compound  space group  theory  average distance from the Zn site to its first coordination shell [Å]
monoclinic ZnPbSSe  Cm  GGA-PBEsol  2.529
monoclinic Zn2SnSeS2  C2/m  r2SCAN meta-GGA  2.494
monoclinic zinc nitride  C2/m  r2SCAN meta-GGA  2.186